According to DFT (LDA), galena (lead sulfide) (+3% strain applied along the [110] axis) has a total energy per atom referenced to zero strain of 4.534 meV atom⁻¹ and a uniaxial stress (tension positive) of 1.972 GPa. According to PET-OMat-S+D3(BJ) (machine-learned potential), BaAlGaSe<sub>4</sub> in No. 40 (+3% strain applied along the [001] axis) has a total energy per atom referenced to zero strain of 5.255 meV atom⁻¹ and a uniaxial stress (tension positive) of 1.986 GPa. At the DFT-r2SCAN level, MgZn2O3 in P3m1 (+1% biaxial strain in the (0001) plane) shows a total energy per atom referenced to zero strain of 1.882 meV atom⁻¹ and an avg. in-plane stress (+ = tension) of 2.530 GPa. At the r²SCAN+rVV10 level, SnO<sub>2</sub> (tin dioxide) in No. 61 (biaxially strained by +1.5% in the (001) plane) shows a total energy per atom referenced to zero strain of 5.363 meV atom⁻¹ and an avg. in-plane stress (+ = tension) of 4.343 GPa. According to optB86b-vdW, half-Heusler NbIrSn ((001) in-plane biaxial strain of +1.6%, no out-of-plane cell relaxation) has a total energy per atom referenced to zero strain of 12.12 meV atom⁻¹ and an avg. in-plane stress (+ = tension) of 6.021 GPa. According to DFT-r2SCAN, rocksalt lead selenide ([111] axis strained by -3.6%, remaining dimensions unchanged) has a total energy per atom referenced to zero strain of 9.282 meV atom⁻¹ and a uniaxial stress (tension positive) of -2.839 GPa. According to SevenNet-l3i5 (machine-learned potential), SrMgC2O6 in R-3 (+2% biaxial strain in the (0001) plane) has a total energy per atom referenced to zero strain of 5.139 meV atom⁻¹ and an avg. in-plane stress (+ = tension) of 3.415 GPa. According to DFT-r2SCAN, ordered Mg<sub>0.6</sub>Zn<sub>0.4</sub>Se in No. 119 (+1% strain applied along the [110] axis) has a total energy per atom referenced to zero strain of 0.278 meV atom⁻¹ and a uniaxial stress (tension positive) of 0.364 GPa. According to r²SCAN+D3(BJ), S (sulfur) in No. 154 ([0001] axis strained by +1.5%, remaining dimensions unchanged) has a total energy per atom referenced to zero strain of 2.343 meV atom⁻¹ and a uniaxial stress (tension positive) of 2.095 GPa. At the PET-MAD-S 1.6 (machine-learned potential) level, BaCF in C2/m (+2.4% biaxial strain in the (001) plane, other dimensions held) shows a total energy per atom referenced to zero strain of 8.043 meV atom⁻¹ and an avg. in-plane stress (+ = tension) of 2.338 GPa. At the r²SCAN+rVV10 level, RbPbTlBr<sub>6</sub> in No. 149 (biaxially strained by +1.5% in the (11-20) plane) shows a total energy per atom referenced to zero strain of 0.472 meV atom⁻¹ and an avg. in-plane stress (+ = tension) of 0.129 GPa. At the DFT-r2SCAN level, tetragonal tungsten trioxide in No. 130 ([110] axis strained by +3%, remaining dimensions unchanged) shows a total energy per atom referenced to zero strain of 13.68 meV atom⁻¹ and a uniaxial stress (tension positive) of 10.57 GPa.